Simulation summary

formula  system  theory  remark  ionization energy [eV]
CoCl$_{2}$  free-standing 2D crystal  r2SCAN+rVV10  -  6.9
BiSb3Se2Te4  sheet  DFT (r2SCAN)  -  5.2
GeSSe  free-standing 2D crystal  vdW-DF-C09  doubtful  5.6
ZrNBr  sheet  DFT-PBEsol  -  6.3
ordered PbS$_{0.5}$Se$_{0.5}$  free-standing 2D crystal  LAK  doubtful  4.3
Sb$_{2}$Se$_{3}$  free-standing 2D crystal  hybrid DFT (HSE06)  -  5.5
TiZr$_{2}$S$_{4}$Se$_{2}$  free-standing 2D crystal  hybrid DFT (HSE06)  -  6.3
TiS$_{2}$  free-standing 2D crystal  DFT (r2SCAN)  -  6.1
Ga3TeSeS  2D sheet  DFT (r2SCAN)  -  5.9
WSTe  free-standing 2D crystal  r2SCAN+rVV10  doubtful  4.5
BiSbSe$_{3}$  free-standing 2D crystal  revPBE+D3(BJ)  -  5.2
ordered MoSe$_{0.5}$S$_{1.5}$  free-standing 2D crystal  DFT-PBE  doubtful  5.6
ordered W$_{0.5}$Mo$_{0.5}$O$_{3}$  free-standing 2D crystal  DFT (r2SCAN)  doubtful  8.3
WSeTe  free-standing 2D crystal  DFT-PBE  doubtful  5.3
ScInS$_{3}$  free-standing 2D crystal, at the lattice parameters of ScInSe$_{3}$  DFT-PBE  doubtful  5.6
SnBiSbTe$_{4}$  free-standing 2D crystal, strained +1% along both in-plane axes  HSE06@PBE  -  5.1
ordered AlSe$_{0.5}$S$_{0.5}$  free-standing 2D crystal, strained +1.5% along both in-plane axes  hybrid DFT (HSE06)  -  6.5
Cd2ZnCl6  sheet, +1.2% biaxial strain in its plane  hybrid DFT (HSE06)  -  8.8
Sn$_{3}$Se$_{5}$S  free-standing 2D crystal, strained +3% along both in-plane axes  DFT-PBEsol  doubtful  6.3
ordered Sn$_{0.5}$Si$_{0.5}$S$_{0.5}$Se$_{1.5}$  free-standing 2D crystal  DFT (r2SCAN)  doubtful  5.9
GeSe  free-standing 2D crystal  DFT-PBEsol  -  4.3
In6TeSSe4  2D sheet  PBE+D3(BJ)  doubtful  5.3
ZrBr$_{2}$  free-standing 2D crystal  HSE06@PBE  -  4.5
GeSb$_{2}$Se$_{4}$  free-standing 2D crystal, in-plane uniaxial ε = +1%, ⊥ shortest lattice translation  DFT (LDA)  doubtful  4.9